Simulation summary

Q: What does PBEsol give for Ni8AgAl3 (space group P-6m2)?
A: The average volume per atom is 11.7 Å³/atom.

Q: What does WC give for LaSn (space group Pm-3m)?
A: The average volume per atom is 29.8 Å³/atom.